DFT results

r2SCAN+rVV10 gives an F atom (in F4Mo; bonded to Mo, and to Al of the surface; F-Mo 2.24 Å, F-surface Al 1.78 Å) of reacted MoF6 (split into F4Mo (on Al and N) and 2 × F (on Al)) on bare AlN(10-10) (coverage 1.08 per nm²) (remark: other products may be lower) a z − z(top heavy atom of the adsorbate-free surface) of 1.6 Å.
RPBE-D3(0) on r2SCAN+rVV10 geometries gives one F atom on free-standing monolayer 1H-MoS2 with two S vacancies, one in each face and as close as they can be (remark: barely checked against measurements) an adsorption energy E_ads at the most favourable site (referenced to the free atom, positive means bound) of 4.12 eV, a deepest-site binding energy relative to ½ F2 (negative if favourable) of -3.14 eV and an energy of the most stable site referenced to the pristine-sheet adatom of -2.68 eV.
PBEsol at r2SCAN's lattice predicts that Si on Ga's site next to a vacancy of Ga in zinc-blende GaP (F-43m) (charge 0, Cs symmetry) (remark: the ground state's spin is unsure) has an average distance between the defect Si and its 4 neighbouring P atoms in a supercell of 64 lattice sites sampled at a single k-point of 2.296 Å.
r2SCAN molecular dynamics gives the recoil ejection of Zr from the surface of chlorine-modified monoclinic ZrO2(-111) (formerly bare, O substituted by 2 Cl, 3.0 per nm²) (kick along the outward normal to the Zr atom, which has 4 Zr-O and 2 Zr-Cl bonds to the surface and lies 2.35 Å below the highest atom, 1.33 nm² cell at 0 K, one trajectory after a recoil of 20.5 eV, the departing fragment being the kicked atoms with any ligands that hung on them, less any that have broken away) (remark: may be off, as the trajectory didn't conserve energy well) a retarding force on the leaving fragment at 8.25 fs of 6.90 eV/Å, a retarding force on the leaving fragment at 17.34 fs of 7.33 eV/Å, a retarding force on the leaving fragment at 25.81 fs of 6.05 eV/Å, a retarding force on the leaving fragment at 37.09 fs of 6.80 eV/Å, a retarding force on the leaving fragment at 51.83 fs of 5.82 eV/Å and a retarding force on the leaving fragment at 69.99 fs of 6.87 eV/Å.